formula  system  theory  Bader charge of the reacting Cu atom at the transition state [e]  Bader charge of the reacting C atom at the transition state [e]  Bader charge of the reacting H atom at the transition state [e]
Cu(111) (clean surface)  reaction HfCp(NMe2)3 → C11H22HfN3* + H* (by C-H scission; HfCp(NMe2)3 = (cyclopentadienyl)tris(dimethylamido)hafnium) at a full inhibitor layer of pyrrole (bound by pyrrole → C4H4N* + ½ H2; 4.0 per nm²), less one molecule per cell,, 1.48 nm² cell  r2SCAN+rVV10  0.06  0.55  -0.22